Compound & Space group & Case & Functional & Remark & E − E(P4/mmm ordering) [meV atom⁻¹] \\
\hline
cubic CaMgO$_2$ & Fd$\bar{3}$m & - & revPBE+D3(BJ) & doubtful: it includes the strain energy of another functional's geometry & -72.17 \\
cubic ZrNbN$_2$ & Fd$\bar{3}$m & - & revTPSS & doubtful: it includes the strain energy of another functional's geometry & -23.73 \\
orthorhombic Nb$_2$CN & Imma & - & PET-OMAD-S (machine-learned potential) & - & -38.69 \\
orthorhombic ordered Sc$_{0.5}$Ga$_{0.5}$N & Imma & - & PBE & doubtful: it includes the strain energy of another functional's geometry & -26.06 \\
cubic Sn$_3$PbSeS$_3$ & Pm$\bar{3}$m & - & r2SCAN & - & -7.736 \\
orthorhombic Rb$_4$HCl$_3$ & Imma & - & RPBE & doubtful: it includes the strain energy of another functional's geometry & -0.860 \\
orthorhombic TiCrN$_2$ & Imma & - & LDA & doubtful: it includes the strain energy of another functional's geometry & -2.456 \\
orthorhombic ordered PbS$_{0.25}$Se$_{0.75}$ & Imma & - & PBE+rVV10L & doubtful: it includes the strain energy of another functional's geometry & -0.850 \\
tetragonal ordered Ga$_{0.25}$Sc$_{0.75}$N & I4/mmm & - & PBEsol & doubtful: it includes the strain energy of another functional's geometry & 16.07 \\
MgHgTe2 & Fd-3m & - & PBEsol+D3(BJ) & doubtful: it includes the strain energy of another functional's geometry & 62.47 \\
cubic YScN$_2$ & Fd$\bar{3}$m & - & PBEsol & - & -35.81 \\
orthorhombic SnPbS$_2$ & Imma & - & PBEsol & - & -1.395 \\
orthorhombic Zr$_3$NbN$_4$ & Imma & - & MACE-MPA-0 (machine-learned potential) & - & -0.467 \\
orthorhombic CsSnI$_2$Br & Imma & Imma order & PBE & doubtful: it includes the strain energy of another functional's geometry & 2.233 \\
orthorhombic TeSe & Imma & - & r2SCAN & doubtful: it includes the strain energy of another functional's geometry & 6.799 \\
cubic ordered LiBr$_{0.5}$Cl$_{0.5}$ & Fd$\bar{3}$m & - & r2SCAN & - & -5.532 \\
rhombohedral ordered Sc$_{0.5}$Al$_{0.5}$N & R$\bar{3}$m & - & r2SCAN & doubtful: it includes the strain energy of another functional's geometry & -116.5 \\
tetragonal MnNi$_3$Al$_2$ & I4/mmm & I4/mmm order with 67% unlike pairs & LAK & doubtful: it includes the strain energy of another functional's geometry & -11.11 \\